| Formula | Symmetry | System | Theory | Remark | Result |
|---|---|---|---|---|---|
| LaAlO3 (amorphous) | - | reaction Al-O + NH3 → Al-NH2 + H-O of one molecule with one Al-O bond, molecule placed beside a representative 1.76 Å Al–O bond prior to reaction, attacked Al with 4 O neighbours, leaving O with 2 Al and 1 La at 120°, 134° to the bond | r²SCAN+rVV10 | a learned potential made the glass; other bonds change too | internuclear distance r between the attacked aluminum and the leaving oxygen 1.82 Å; separation between the Al under attack and the incoming molecule's N 2.06 Å; interatomic distance between the reacting molecule's N and the migrating H 1.02 Å; distance between the leaving O and the transferred H 1.90 Å |
| reaction Ti(Cp)* + H* → Ti* + CpH* on Si/Ti-terminated Ti5Si3(0001) | - | - | harmonic transition-state theory on optB88-vdW//rev-vdW-DF2 | the same calculation in rev-vdW-DF2 missed its lab check on barriers; the program warned about an electronic state; the path's real top is probably higher; only an estimate, as no saddle converged | log10 of the forward reaction rate per site in s⁻¹ at unit coverages and 200 °C -21.1; log10 of the forward reaction rate per site in s⁻¹ at unit coverages and 300 °C -15.4; log10 of the forward reaction rate per site in s⁻¹ at unit coverages and 400 °C -11.3; log10 of the reverse rate constant in s⁻¹ at 300 °C, per site at unit coverages 3.7 |
| W | Im-3m | random substitution of tungsten by nickel, concentration of 12.0 per 100 host sites | PBEsol | - | closest Ni···Ni contact 2.60 Å; minimum Ni–W nearest-neighbor distance 2.54 Å; closest W···W contact 2.61 Å |
| (001)-oriented anatase TiO2 after surface hydroxylation (4.7 × 10¹⁴ terminal OH groups/cm²) | - | C atom (in C4H8O; bonded to 2 H and 2 C; one of 2 alike) of reacted butanal (turned into C4H9O2 (with OH from the slab, on Ti)), adsorbed at a surface density of 0.78 × 10¹⁴ per cm² | PBEsol ΔSCF on r²SCAN+rVV10 geometries | the real surface's full reconstruction is left out; other products may be lower | C 1s binding energy (referenced to the vacuum level of the adsorbate-free surface, calibrated to one measured line) 290.04 eV |
| corundum (Al2O3) | - | N replacing O (N(O)), net spin moment: 0 μB for charge +1, 1 μB for charge 0 | r²SCAN | the spin is unsure; a lower electronic state was found; one vibration describes it poorly; such values missed their lab check | dimensionless Huang–Rhys coupling constant S for the defect relaxing in charge state +1 from its charge 0 geometry 17; effective phonon energy ħΩ in charge state +1, along the +1/0 configuration coordinate 57 meV; dimensionless Huang–Rhys coupling constant S for the defect relaxing in charge state 0 from its charge +1 geometry 83; effective phonon energy ħΩ in charge state 0, along the +1/0 configuration coordinate 52 meV; spectral width of the emission at T = 0 K (e⁻ capture, initial q = +1) 1.33 eV |
| bare tetragonal SrTiO3(001), TiO2-ended | - | ordered monolayer of the sulfonic acid C4H10O3S (R-SO3H → RSO3* + H*, R = butyl, H* on a surface anion) | BEEF-vdW on rev-vdW-DF2 geometries | this kind of calculation missed its lab check | SAM packing density with the lowest energy per adsorbate (2.2 vs 3.3 vs 4.95) 3.30 molecules/nm² |
| reaction Mo(CH2CHCH2)Cp(CO)2* + O* → Mo(cyclo[CCHCHCHCH])(CH2CHCH2)(CO)2* + OH* on Mo(110) precovered with 4.6 O per nm² | - | supercell area of 1.75 nm² | rev-vdW-DF2 | this method missed its lab check on clean surfaces' barriers; the barrier may be too high, as the path starts above the reactants' lowest state; the clean surface's cell may differ in width | change in transition-state energy from the clean surface, with both energies relative to the gas 1.08 eV |
| amorphous Ga-Zn mixed oxide with a molar Ga-to-Zn ratio of 5:1 | - | O atom (bonded to 3 Ga at 1.84 to 1.91 Å), defect-free, melt-quenched sample 8 | HSE06 on r²SCAN geometries | such values missed their lab check; a learned potential made the glass | C_Q (e²qQ/h) of ¹⁷O 4.48 MHz |
| single-layer MoSe2 stacked on polar single-layer In2S3 with the α-In2Se3 structure | - | 2×2 on (√3×√3)R30°, polar layer strained, dipole toward MoSe2 minus dipole away from MoSe2 | rev-vdW-DF2 | not checked against measurements; rough, as the gap is nearly or fully closed; sensitive to the choice of valence shells | (E_final − E_initial)/A 1.13 meV/Å² |
| formation of AlI2* and I* from AlI3* on the Al/Rh-terminated RhAl(110) slab with Cl preadsorbed at an areal density of 5.9 nm⁻² | - | supercell area of 1.01 nm² | rev-vdW-DF2 | this method missed its lab check on clean surfaces' barriers; the saddle has no imaginary mode on a rigid slab | ETS relative to the gas-phase reactant -1.66 eV |
| hydroxylated m-HfO2(-111) with 2.3 terminal and 2.3 bridging OH groups per nm² | - | band of the C-C stretch of CH3 bonded to C (one mode per cell) at the reacting site after the step O-H* + ZnEt2 → O-ZnEt* + C2H6, 1.3 nm² surface cell | PBEsol | not checked against measurements; the product may have lower forms | absolute IR intensity A per cell (E-field perpendicular to the surface) 0.0 km/mol |
| amorphous In-Zn mixed oxide with a molar In-to-Zn ratio of 1:5 | - | O atom (bonded to 4 Zn; 3.65 Å from the defect) at interstitial H (charge +1; as a hydroxyl; nearest metals Zn at 2.3 Å, Zn at 2.4 Å, Zn at 2.6 Å, Zn at 2.7 Å and Zn at 2.8 Å) | r²SCAN | such values missed their lab check; a learned potential made the glass; includes a lasting rearrangement of the glass; the sign means little, as η is near 1 | C_Q (e²qQ/h) of ¹⁷O -0.82 MHz; electric-field-gradient (EFG) asymmetry η 0.90 |
| thermal atomic layer deposition of CoSi on Co/Si-terminated CoSi(100), first dose [Co(iPr-amd)2], second dose SiH3CH3 | - | doses: 10 Pa for 2 s then 100 Pa for 10 s, with 5 s purges, iPr-amd: N,N'-diisopropylacetamidinate | a mean-field microkinetic model on RPBE//rev-vdW-DF2 (worse than guessing on published processes) | this model missed its lab check; growth from the precursor alone may be false; the precursor already loosens a ligand as it lands; the model has no sink for the precursor's carbon, so any that stays limits growth; the precursor may be bound too weakly, as this method favours another spin; no growth of CoSi; that may be false, as this functional puts deposition too far uphill | net Co atom uptake per ALD cycle at 400 °C 0.00 atoms/nm²; net Si atom uptake per ALD cycle at 400 °C 0.00 atoms/nm² |
| Nb2N | P-31m | dissolved Sb, rich limits set by the pure elements or spontaneous vacancies, ignoring other compounds | optB86b-vdW on r²SCAN geometries | the same calculation in r2SCAN missed its lab check; this route is in doubt | Nb-rich equilibrium activation enthalpy of diffusion via V_Nb, with its most stable site as the zero of energy 5.65 eV; equilibrium activation energy Q for diffusion via Nb vacancies in the N-rich limit, measured from its lowest-energy site 4.07 eV |
| wurtzite AlN | P63mc | vacancy-Ge pair (v(N)–Ge(Al)), charge -1, spin 1/2, about Cs symmetry, nucleus: Ge with 3 N at 1.98 to 2.01 Å, part of the defect, 2.86 Å from the atom with the most spin | HSE06 | this charge is never the stable one | CQ(⁷³Ge) 55.0 MHz; EFG asymmetry (Vxx − Vyy)/Vzz 0.23; local spin population from Voronoi analysis 0.095 electrons; spin-up minus spin-down s occupation in the atom's PAW sphere -0.007 electrons; net p-electron spin within the atom's projector augmented-wave sphere 0.020 electrons; d-orbital spin population in the atom's PAW sphere 0.011 electrons |
| initially clean Ru(10-10) with 2.2 O atoms added per nm² | - | recoil ejection of O from the surface, 0.92 nm² slab at 0 K, outermost O launched along the outward normal, 3 bonds to substrate Ru | r²SCAN molecular dynamics | not checked against measurements | estimated outward kinetic energy of the ejected O atom after a recoil of 6.315 eV 0.04 eV; estimated outward kinetic energy of the ejected O atom after a recoil of 8.209 eV 2.15 eV |
| gaseous Mg(EtCp)(NH2) | - | name: amido(ethylcyclopentadienyl)magnesium | ωB97M-V without VV10//ωB97X-D3(BJ) | not checked against measurements | orientationally averaged static electronic polarizability 16.2 Å^3 |
| gas-phase conversion of SiHF3 to SiH2F2 via protonolysis by H2 with release of HF | - | - | r²SCAN-D4//ωB97X-D3(BJ) | - | heat of reaction ΔH at 298 K 156.9 kJ/mol |
| monoclinic ZrO2 | - | H-Sr pair (H(i)–Sr(Zr)), energetically preferred configuration in each charge state | HSE06 | the pair may not be bound; not checked against measurements | charge-state -3 relaxation volume, Fermi level pinned to the valence band edge 14.9 Å^3; ΔV_rel (q = -3, EF = EC) 16.7 Å^3; dE_f/dε_∥ ((001) biaxial strain, tension positive, charge state -3, EF = E_VBM) -348 meV/%; dE^f/dε under [100] uniaxial tension, charge state -3, EF = EV -168 meV/% |
| TiN(111), with a full layer of NH in the places of the next N | - | F atom (bonded to Ti of the surface; accepting an H bond from N; one of 2 alike) of reacted F2 (split into 2 × F (on Ti)), coverage 1.08 per nm² | r²SCAN ΔSCF on r²SCAN+rVV10 geometries | its lab check passed, but had no case like this; an idealized termination; other products may be lower | F 1s core-level binding energy relative to EF (calibrated against one experimental peak) 683.89 eV |
| ZnTe (F-43m) with Li on 1.56% of the Zn sites (2.8×10²⁰ cm⁻³) | - | periodic array of neutral dopants, at the undoped r2SCAN+rVV10 lattice, no spin-orbit coupling | TASK on r²SCAN geometries | not checked against measurements | rigid-band EV − EF of the undoped host at the same hole density 0.104 eV; D(EF) for rigid bands of the pure host at matched hole density 4.1e+21 per eV per cm³ |
| quartz (SiO2) | P3221 | As-Al pair (As(Si)–Al(Si)), energetically preferred configuration in each charge state | r²SCAN | not checked against measurements | lowest principal value of the force dipole tensor at defect charge q = 0 (positive when it dilates the crystal) -0.9 eV; intermediate eigenvalue of the elastic dipole tensor in charge state 0 (positive for lattice expansion) 1.5 eV; highest principal component of the elastic dipole tensor, P_max (charge state 0, positive for expansion of the host) 3.0 eV |
| cerium-doped ZrO2, monoclinic P21/c polymorph, 6.25% cation-site doping | - | in-plane cell vectors of the polar phase's (111) plane scaled by +1% biaxial strain, own orientation of lowest energy, one special quasi-random Zr30Ce2O64 cell | HSE06 on r²SCAN+rVV10 geometries | not checked against measurements | energy above the polar Pca2_1 film 28.3 meV per formula unit |
| ferroelectric Pca2_1 Hf0.5Zr0.5O2(001) film sandwiched between Mo(110) electrodes under short-circuit conditions | - | 8 cation planes thick, ordered alloy, bcc Mo strained to fit the film, abrupt single-domain model, polarization counted from cubic fluorite, with Zn in place of all the outermost cations and 1 O removed for each outermost cation at its top interface | r²SCAN+rVV10 | not checked against measurements | ΔΦBn (mean of top and bottom interfaces, up minus down polarization) -0.23 eV; areal energy difference ΔE/A (polarised up minus polarised down) -0.82 J m⁻²; top-electrode voltage needed to cancel the built-in energy bias between the two polarities, to first order 0.82 V |